r2SCAN+rVV10 predicts that the band of the Si-H stretch of SiH bonded to three Si (2 modes per cell) at the reacting site after the step SbH3(g) → SbH2* + H* (at two bonded surface atoms (bare Si and bare Si)) on H/Si(110) (H-capped everywhere but the reacting site) (1.3 nm² per periodic cell) (remark: the product may have lower forms) has an average interatomic distance in the bonds that stretch of 1.495 angstrom and a bond-parallel Cartesian force constant k∥ between the two bonded atoms of 15.7 eV/Å². r2SCAN+rVV10 gives the band of the O-H stretch of OH bonded to Si (2 modes per cell) at the reacting site before the step O-H* + SiMe3(NMe2) → O-SiMe2(NMe2)* + CH4 on a-SiO2 surface at a coverage of 4.1 OH/nm² (1.5 nm² per periodic cell) (remark: one small patch, and a learned potential made the glass) an average interatomic distance in the bonds that stretch of 0.959 angstrom and a bond-parallel Cartesian force constant k∥ between the two bonded atoms of 50.8 eV/Å². rev-vdW-DF2 gives the band of the Ge-H stretch of GeH bonded to three Ge (one mode per cell) at the reacting site before the step SiH2Cl2(g) → SiHCl2* + H* (at two bonded surface atoms (bare Ge and bare Ge)) on H/Ge(110) (H-capped everywhere but the reacting site) (1.4 nm² per periodic cell) an average interatomic distance in the bonds that stretch of 1.566 angstrom. rev-vdW-DF2 gives the band of the antisymmetric Al-F stretch of F bonded to two Al (mixed with the skeletal bend at Al bonded to three F and three O; the higher in wavenumber of 2 such; one mode per cell) on fluorinated α-Al2O3(0001), with 15.3 bridging F per nm² (1.4 nm² per periodic cell) an average interatomic distance in the bonds that stretch of 1.820 angstrom.